Crystal, Space group, Theory, Remark, Result
InGa2N3, P3m1, PBEsol, -, cell parameter a 3.293 Å; lattice parameter c 16.22 Å; theoretical density 6.458 g/cc; avg. NN distance rNN 1.970 Å
SnPb3C4, P3m1, MACE-MPA-0 (machine-learned potential), without LO-TO splitting, top zone-centre optical mode 455 cm^-1